We ran r2SCAN+rVV10 in VASP on a single H atom on hydroxylated monoclinic-phase HfO2(001) with a bridging OH density of 7.6 nm⁻² (surface coverage 0.95 /nm²) (remark: not checked against measurements) and found that its adsorption energy (negative if bound) is -0.54 eV and its adsorption energy using one-half the total energy of free H2 as the zero is 1.79 eV. We ran DFT-HSE06 on interstitial F in a stack of orthorhombic Hf0.5Zr0.5O2 between TiN(111) electrodes (1.1 Å from the outermost electrode layer at interface 1, areal density 6.3×10¹³ cm⁻²) (remark: one site in one model; run without spin) and found that its Bader electrons gained by the electrode from the defect is -0.41 and its QTAIM atomic charge of F is -0.85 e. We ran r2SCAN+rVV10 on the surface formed by adsorbing HCl on bare rutile SnO2(110) at an areal density of 3.1 nm⁻² (in-plane supercell area: 1.29 nm2) (remark: from a provisional projection; sensitive to the slab's thickness) and found that its mean Cl-Sn ICOHP for added Cl bonded to 1 Sn is -5.03 eV and its mean ICOBI per Cl–Sn bond, added Cl with 1 Sn neighbours is 0.67. We ran ωB97X-D3(BJ) on the post-reaction complex for the gas-phase ligand metathesis IrF6 + SiCl4 → IrClF5 + SiCl3F (on the quartet potential energy surface) and found that its Si-F bond distance (bond that forms during the reaction) is 1.58 Å and its silicon-fluorine bond order from Mayer analysis for the bond that the reaction forms is 1.16.